Computed values

a-C:H with 36 at.% H (modeled as C₉₆H₅₄), reaction C=C + HCl → C(Cl)-CH of one molecule with one C=C bond, at one 1.34 Å bond picked for a low transition state, with the attacked C bonded to 3 C, and the double bond's other C to 1 H and 2 C at angles of 119° and 126° to the bond, at the transition state; r²SCAN+rVV10 (remark: the glass is a bond-switching model); Bader charge of the attacked C: 0.00 e; Bader charge of the double bond's other C: -0.09 e; Bader charge of the molecule's Cl: -0.69 e; Bader charge of the transferred H: 0.20 e